Calculated properties

trigonal Mg3Mn3Se4Te2 (P3m1), at the lattice parameters of Mg3Zn3Se4Te2; PBEsol; lowest zone-centre optic mode frequency (negative when imaginary) 18.40 cm^-1
cubic YGaF6 (Fm-3m), +1% isotropic strain within the (001) plane; PBEsol; lowest zone-centre optic mode frequency (negative when imaginary) 37.14 cm^-1; average high-frequency dielectric constant 2.069; mean long-wavelength refractive index 1.438; optical birefringence (extraordinary minus ordinary) -0.002
tetragonal SrRhGe3 (I4mm), at 10 GPa; PBEsol; lowest zone-centre optic mode frequency (negative when imaginary) 109.7 cm^-1
SrSn4Se5 (Immm), -1% uniaxial strain along [010]; r2SCAN; lowest zone-centre optic mode frequency (negative when imaginary) -50.28 cm^-1
orthorhombic ordered Mg0.25Zn0.75Se0.25Te0.75 (Pmm2); PBEsol; lowest zone-centre optic mode frequency (negative when imaginary) 46.08 cm^-1
monoclinic CsPdBr3 (C2/m); r2SCAN; lowest zone-centre optic mode frequency (negative when imaginary) 23.75 cm^-1
tetragonal NaIn2SbTe2 (I-4m2); PET-OMAD-S (machine-learned potential); lowest zone-centre optic mode frequency (negative when imaginary) 31.86 cm^-1
trigonal AlB3P2As2 (P3m1), -2% isotropic strain within the (0001) plane; PBEsol; lowest zone-centre optic mode frequency (negative when imaginary) 56.08 cm^-1
BiO2 (C2/c); HSE06 (remark: doubtful: this method may have relaxed the cell to another structure than the given one); lowest zone-centre optic mode frequency (negative when imaginary) 60.28 cm^-1
tetragonal Pd2CuAl (I4/mmm); PET-OMat-S (machine-learned potential); lowest zone-centre optic mode frequency (negative when imaginary) 112.4 cm^-1
hexagonal Ni2PdSn (P6_3/mmc); PET-OMat-S (machine-learned potential); lowest zone-centre optic mode frequency (negative when imaginary) 70.03 cm^-1
trigonal GeBi4Te7 (P-3m1), -3% isotropic strain within the (0001) plane; r²SCAN+rVV10; lowest zone-centre optic mode frequency (negative when imaginary) 12.91 cm^-1
cubic LaYGaAl (F-43m); PBEsol; lowest zone-centre optic mode frequency (negative when imaginary) 137.2 cm^-1; λ 0.258; electronic mean free path at T = 300 K 10.58 nm
tetragonal Na2MoOF5 (I4mm); HSE06; lowest zone-centre optic mode frequency (negative when imaginary) -96.57 cm^-1
trigonal ordered In0.25Al0.75P0.75Sb0.25 (P3m1), at the lattice parameters of InAl3P3As; rVV10; lowest zone-centre optic mode frequency (negative when imaginary) 40.89 cm^-1
rhombohedral ordered Cd0.6Zn0.4Te (R3m); PET-MAD-S 1.6+D3(BJ) (machine-learned potential); lowest zone-centre optic mode frequency (negative when imaginary) 21.06 cm^-1; average lattice thermal conductivity at 300 K 3.728 W/m·K; κ_lat ⊥ c at 300 K 4.138 W/m·K; average lattice thermal conductivity of the isotopically pure crystal at 300 K 3.799 W/m·K
orthorhombic tungsten monoboride, [001] axis strained uniaxially by +0.5%; r2SCAN; lowest zone-centre optic mode frequency (negative when imaginary) 157.8 cm^-1
tetragonal Rb2AuCl (P4/mmm); BEEF-vdW; lowest zone-centre optic mode frequency (negative when imaginary) 43.71 cm^-1
tetragonal HfTa2Al4 (I4/mmm); HSE06; lowest zone-centre optic mode frequency (negative when imaginary) 78.28 cm^-1
monoclinic CoTe5 (P2/m), at 1 GPa; r2SCAN; lowest zone-centre optic mode frequency (negative when imaginary) -34.97 cm^-1
rhombohedral Ga2GeS (R-3m), at the lattice parameters of Sc2GeS; HSE06; lowest zone-centre optic mode frequency (negative when imaginary) -89.67 cm^-1
rhombohedral strontium nitride bromide (R3m); r2SCAN; lowest zone-centre optic mode frequency (negative when imaginary) 76.16 cm^-1; average lattice thermal conductivity at 300 K 3.682 W/m·K; κ_lat ⊥ c at 300 K 4.506 W/m·K; c-axis lattice thermal conductivity at 300 K 2.032 W/m·K; average lattice thermal conductivity of the isotopically pure crystal at 300 K 3.714 W/m·K
Ga3AlAs2Sb2 (Pmm2), +1.6% biaxial strain in the (100) plane; r2SCAN; lowest zone-centre optic mode frequency (negative when imaginary) 54.89 cm^-1
orthorhombic zinc orthogermanate (Imma), at the lattice parameters of Zn2ZrO4; r2SCAN; lowest zone-centre optic mode frequency (negative when imaginary) -34.69 cm^-1
monoclinic CaLaZnSbO6 (Cm); HISS+SOC; lowest zone-centre optic mode frequency (negative when imaginary) 89.22 cm^-1
Ba2SrWO6 (C2/m); PBEsol; lowest zone-centre optic mode frequency (negative when imaginary) 60.75 cm^-1; average high-frequency dielectric constant 4.503; mean long-wavelength refractive index 2.122
YB (Cmcm); r²SCAN+SOC; lowest zone-centre optic mode frequency (negative when imaginary) 133.6 cm^-1
monoclinic Ag2CdGeSe3Te (Cm), +1.6% isotropic strain within the (010) plane; PBEsol; lowest zone-centre optic mode frequency (negative when imaginary) 29.51 cm^-1
orthorhombic ordered NaIn0.5Ga0.5H2 (Amm2); r2SCAN; lowest zone-centre optic mode frequency (negative when imaginary) -47.86 cm^-1
tetragonal V4WC4 (I4/m); HSE06; lowest zone-centre optic mode frequency (negative when imaginary) 108.0 cm^-1
tetragonal InScCu2O2Te2 (P4mm), at 15 GPa; PET-OMat-S (machine-learned potential); lowest zone-centre optic mode frequency (negative when imaginary) 69.06 cm^-1
KAgCaSeS (P-1); r2SCAN; lowest zone-centre optic mode frequency (negative when imaginary) 40.93 cm^-1; average high-frequency dielectric constant 3.989; mean long-wavelength refractive index 1.997